Computed values

HSE06+rVV10 on r²SCAN+rVV10 geometries run on single Ru atom on freestanding pristine monolayer 1H-MoS2, where it lands, in a periodic sheet of 81 atoms finished: highest filled level relative to the vacuum (on the atom's side) = -5.48 eV, lowest empty level relative to the vacuum (on the atom's side) = -4.22 eV
r²SCAN+rVV10 run on single Ag adatom on suspended single-layer 1H-MoS2 containing one S vacancy in its upper face, at 2% biaxial tension, where it lands from above, in a periodic sheet of 80 atoms finished: highest filled level relative to the vacuum (on the atom's side) = -5.21 eV, lowest empty level relative to the vacuum (on the atom's side) = -4.87 eV